Calculated properties

Al6As5N in P31m
functional: PET-OMAD-S (machine-learned potential)
bulk modulus: 79 GPa

Cs2Rb6TeSe3 in Fmm2
functional: N12
bulk modulus: 12 GPa

BaSr2CaO4 in Cmmm, (001) in-plane biaxial strain of -0.8%
functional: r²SCAN
volume: 17.1 Å³/atom

Al5P4As in I-4m2
functional: DFT-LDA
remark: doubtful
mean electron effective mass: 0.34 m_e

Ti2Hf5C7 in R3m
functional: r²SCAN
formation energy: -0.51 eV/atom

Ca2GdO3 in P-3m1
functional: GGA-PBEsol
remark: not the ground state; without LO-TO splitting
highest zone-center phonon frequency: 443 cm-1

In3NbTe2 in I4/mmm
functional: MACE-MPA-0 (machine-learned potential)
remark: doubtful: it relaxed to a cell whose proportions differ from the given one's by over 8%
bulk modulus: 39 GPa

NaAg2AlF6 in R-3
functional: GGA-PBEsol
mean electron effective mass: 0.50 m_e